Calculated properties

[PBE+D3(BJ)] WMo3S7Te (P3m1), +2% biaxial strain in the (0001) plane, other dimensions held: mean nearest-neighbour distance = 2.445 Å, shortest Te–X distance (X in the first shell) = 2.703 Å, maximum distance from Te to its first-shell neighbors = 2.703 Å
[DFT (PBEsol)] RuIrCo (P3m1): V/N = 12.8 Å³ per atom
[HSE03] rutile (TiO2), +3.6% biaxial strain in the (001) plane: calculated lowest direct bandgap = 3.103 eV; vs expt.: unstrained TiO2 (rutile, P42/mnm): smallest direct gap = 3.2 eV
[PBE+U] SnCrO3 (P21/m): ΔE_f = -1.97 eV/atom